tetragonal AgCu$_2$Ga intermetallic [P4/mmm, #123] by PBEsol → lowest optical phonon at the zone centre (negative if imaginary) 119.3 cm⁻¹
orthorhombic cadmium mercury sulfide Cd$_2$HgS$_3$ [Imm2, #44], -2.25% biaxial strain in the (001) plane, other dimensions held by MACE-MPA-0+D3(BJ) (machine-learned potential) → lowest optical phonon at the zone centre (negative if imaginary) 21.89 cm⁻¹
hexagonal ordered Sr$_{0.5}$Ca$_{0.5}$O [P$\bar{6}$m2, #187] by rigid-ion Morse (force field) → lowest optical phonon at the zone centre (negative if imaginary) 149.3 cm⁻¹
Na2MnCoAs2 [P-4m2] by MACE-MPA-0 (machine-learned potential) → lowest optical phonon at the zone centre (negative if imaginary) 85.55 cm⁻¹